{"formula": "RuO(tmm) adsorbed on Ru(0001)", "case": "tmm: trimethylenemethane", "xc": "rev-vdW-DF2", "q_Bader(ads) [e]": -0.88, "ΔWF on adsorption, 1.02 nm² per adsorbate [eV]": -0.79, "highest adsorbate normal-mode frequency (harmonic approximation) [1/cm]": 3003}
{"formula": "CCHCHCHCO(ads) on Rh(211)", "xc": "rev-vdW-DF2", "q_Bader(ads) [e]": -0.80, "ΔWF on adsorption, 1.07 nm² per adsorbate [eV]": -0.39, "highest adsorbate normal-mode frequency (harmonic approximation) [1/cm]": 3054}
{"formula": "Mo((CH3)3CN)2(CH3NCH2)(N(CH3)2) adsorbed on Mo(321)", "xc": "rev-vdW-DF2", "remark": "some starts fell apart, so it may be short-lived", "q_Bader(ads) [e]": -1.94, "ΔWF on adsorption, 1.67 nm² per adsorbate [eV]": -1.07, "highest adsorbate normal-mode frequency (harmonic approximation) [1/cm]": 3099}
{"formula": "AlCl3/a-SiO2 with 4.1 surface Si-CH3 groups per nm²", "case": "undissociated, 0.69 molecules/nm²", "xc": "r²SCAN+rVV10", "remark": "one small patch, and a learned potential made the glass", "total Bader charge summed over the adsorbate atoms, net of nuclear charge [e]": 0.00, "ΔE_vac on adsorption [eV]": 1.04}